DFT results

1. Ti<sub>4</sub>Bi<sub>3</sub>Sb [R3]: MS2 (remark: doubtful: it includes the strain energy of another functional's geometry) energy of mixing from TiBi and TiSb in the P213 structure 4.515 meV/atom